DFT results

HSE06 predicts that a neutral antimony monovacancy (site 4 of 4) in In<sub>2</sub>Al<sub>5</sub>Sb<sub>7</sub> (I-4m2, #119) (supercell size: 28 atoms, reference: pure elements) (remark: doubtful: it includes the strain energy of another functional's geometry) has an energy of formation of 3.43 eV.
r2SCAN+SOC gives a neutral tantalum monovacancy (next to 2 Al and 12 Ta) in Ta<sub>8</sub>Al (I4/mmm, #139) (27-site supercell, μ_Al at the Al-rich limit) (remark: doubtful: it includes the strain energy of another functional's geometry) an energy of formation of 2.81 eV.
r2SCAN gives neutral antisite ruthenium on the phosphorus sublattice (next to 8 Ru and 1 Ti) in TiRu<sub>3</sub>P<sub>2</sub> (Pmc2<sub>1</sub>, #26) (supercell size: 24 atoms, reference: pure elements) an energy of formation of 3.57 eV.
HSE06 gives the neutral hydrogen self-interstitial in Na<sub>5</sub>H<sub>4</sub>F (R-3m, #166) (supercell size: 30 atoms, reference: pure elements) (remark: doubtful: it includes the strain energy of another functional's geometry) an energy of formation of 2.07 eV.
r2SCAN+D3(BJ)-ATM gives a neutral indium monovacancy (site 2 of 2) in In<sub>2</sub>Al<sub>2</sub>BAs<sub>5</sub> (R3m, #160) (supercell size: 40 atoms, reference: pure elements) (remark: doubtful) an energy of formation of 2.56 eV.
PET-OMat-S (machine-learned potential) gives a neutral Se vacancy (site 1 of 4) in Cd3SSe2 (P3m1) (36-atom cell, from the pure elements) an energy of formation of 2.75 eV.
PBEsol predicts that a neutral tellurium monovacancy (4-fold site) in CsUTiTe<sub>5</sub> (Pmma, #51) (supercell size: 32 atoms, reference: pure elements) has an energy of formation of 1.42 eV.
vdW-DF2 predicts that a neutral Mo-on-W antisite (next to 12 Co, 1 Nb and 3 W) in NbW2MoCo8 (P3m1) (36-atom cell, from the pure elements) (remark: doubtful: it includes the strain energy of another functional's geometry) has an energy of formation of -0.01 eV.
r2SCAN+D3(BJ) gives a neutral arsenic monovacancy (site 1 of 2) in Ga<sub>6</sub>NP<sub>3</sub>As<sub>2</sub> (P1, #1) (supercell size: 24 atoms, reference: pure elements) an energy of formation of 2.51 eV.
SG4 gives a neutral barium monovacancy in BaMg<sub>4</sub>Pd (Pmma, #51) (supercell size: 24 atoms, reference: pure elements) (remark: doubtful: it includes the strain energy of another functional's geometry) an energy of formation of 2.33 eV.
PET-OMat-S (machine-learned potential) gives the neutral phosphorus self-interstitial in ordered AlP<sub>0.625</sub>Sb<sub>0.375</sub> (Amm2, #38) (supercell size: 32 atoms, reference: pure elements) an energy of formation of 2.02 eV.
r2SCAN+D3(BJ)-ATM gives a neutral Ar interstitial in CaMgCu (Pbcm) (24-atom cell, from the pure elements) an energy of formation of 3.25 eV.
rev-vdW-DF2 gives the neutral lanthanum self-interstitial in SrLaCoH<sub>6</sub> (F-43m, #216) (supercell size: 36 atoms, reference: pure elements) (remark: doubtful: it includes the strain energy of another functional's geometry) an energy of formation of 4.61 eV.
r2SCAN predicts that neutral antisite sulfur on the copper sublattice in Sr<sub>2</sub>Cu<sub>2</sub>SSeF<sub>2</sub> (P4mm, #99) (supercell size: 32 atoms, reference: pure elements) has an energy of formation of 1.71 eV.
PET-OMAD-S (machine-learned potential) predicts that a neutral cadmium monovacancy (site 4 of 5) in ordered Cd<sub>0.625</sub>Zn<sub>0.375</sub>S (P3m1, #156) (supercell size: 48 atoms, reference: pure elements) has an energy of formation of 3.51 eV.
HSE06 predicts that a neutral Hf-on-Nb antisite in HfNb2IrO8 (Cmmm) (24-atom cell, from the pure elements) (remark: doubtful: it includes the strain energy of another functional's geometry) has an energy of formation of -2.64 eV.